DFT results

Task: estimate the PBEsol on r2SCAN geometries result for the IDB* configuration of the (10-10) inversion domain boundary in InN in P63mc (εxx = εyy = +2%, with x and y in the plane) (remark: not checked against measurements).
Answer: planar fault energy 155 mJ/m²

Q: What does r2SCAN+rVV10//rev-vdW-DF2 give for the reaction Mo((CH3)3CN)2(N(CH3)2)* → Mo((CH3)3CN)(N(CH3)2)* + (CH3)3CN* on Si-terminated Mo3Si(110) (remark: this method puts whole depositions too far uphill)?
A: The reaction energy with each species adsorbed separately is -0.54 eV.

Q: What does r²SCAN give for interstitial As in HfO2 in P42/nmc (remark: this charge state isn't settled)?
A: The nearest-neighbor As-O distance (charge state +5) is 1.68 Å, the nearest-neighbor As-O distance (charge state +4) is 1.77 Å, the nearest-neighbor As-O distance (charge state +3) is 1.77 Å, the nearest-neighbor As-O distance (charge state -1) is 1.85 Å and the nearest-neighbor As-Hf distance (charge state -3) is 2.57 Å.

Q: What does rev-vdW-DF2 give for subsurface interstitial O under the stepped Ir(211) surface (the most weakly bound atom of an adsorbed layer of 9.6 O atoms/nm² (7 per cell), with the others left on the surface, most stable site up to 2.15 Å deep) (remark: metastable, as a structure with another adatom moved lies lower)?
A: The Δr_max of the host atoms (due to all O in the cell) is 0.63 Å and the total host strain energy E_strain from all O atoms in the cell is 3.36 eV.